Task: estimate the r²SCAN+rVV10 result for monolayer GaTe on Pt(110).
Answer: W_ad (unrelaxed) 1.454 J/m², interlayer distance 2.311 Å, WF of the contact 5.288 eV and change in vacuum level upon adsorption of the 2D material -0.890 eV

Q: What does r²SCAN+rVV10 give for 1L Bi₂Se₃ on a Sb (0001) electrode?
A: The W_ad (unrelaxed) is 0.263 J/m², the interlayer distance is 3.254 Å, the WF of the contact is 4.226 eV and the change in vacuum level upon adsorption of the 2D material is 0.445 eV.

Q: What does r²SCAN+rVV10 give for monolayer α-In2Se3 (tetrahedral In down) on Ag(110)?
A: The W_ad (unrelaxed) is 0.577 J/m², the interlayer distance is 2.523 Å, the WF of the contact is 4.183 eV and the change in vacuum level upon adsorption of the 2D material is 1.258 eV.

Task: estimate the r²SCAN+rVV10 result for monolayer h-BN on Cd(0001).
Answer: W_ad (unrelaxed) 0.317 J/m², interlayer distance 3.628 Å, WF of the contact 3.872 eV and change in vacuum level upon adsorption of the 2D material -0.450 eV

Task: estimate the r²SCAN+rVV10 result for monolayer ZrS3 on Au(111).
Answer: W_ad (unrelaxed) 0.584 J/m², interlayer distance 2.84 Å, WF of the contact 5.211 eV and change in vacuum level upon adsorption of the 2D material -0.418 eV

Task: estimate the r²SCAN+rVV10 result for 1L WSSe (S side down) on a Mo (100) electrode.
Answer: W_ad (unrelaxed) 1.844 J/m², interlayer distance 2.199 Å, WF of the contact 3.910 eV and change in vacuum level upon adsorption of the 2D material -0.088 eV

Task: estimate the r²SCAN+rVV10 result for monolayer GaSe on PtTe2.
Answer: W_ad (unrelaxed) 0.226 J/m², interlayer distance 3.622 Å, WF of the contact 4.417 eV and change in vacuum level upon adsorption of the 2D material -0.088 eV

Q: What does r²SCAN+rVV10 give for 1L MoSe₂ on an Ir (100) electrode?
A: The W_ad (unrelaxed) is 1.360 J/m², the interlayer distance is 2.408 Å, the WF of the contact is 5.750 eV and the change in vacuum level upon adsorption of the 2D material is -1.061 eV.